First-principles data

HISS run on rhombohedral Nb₃Mo₃GaGe [R3] finished: density of states within about 0.2 eV of the Fermi energy = 0.285 states/eV per atom